Computed values

According to HSE06, C on N's site next to Si on Al's site in wurtzite AlN (space group P63mc) (charge +1, spin 1/2, about Cs symmetry, nucleus: Al with 4 N at 1.88 to 1.94 Å, 2.95 Å from the atom with the most spin) (remark: the sign means little, as η is near 1) has a ²⁷Al CQ of 3.56 MHz and an asymmetry parameter of the electric-field-gradient (EFG) tensor of 0.96. At the PBEsol on HSE06 geometries level, the point defect Sc_Al in α-Al2O3 (charge +1, spin 1/2, about C1 symmetry, nucleus: Al with 6 O at 1.82 to 1.99 Å, 1.86 Å from the atom with the most spin) shows a ²⁷Al CQ of -3.16 MHz and a net unpaired spin inside the atomic Voronoi polyhedron of -0.004 electrons.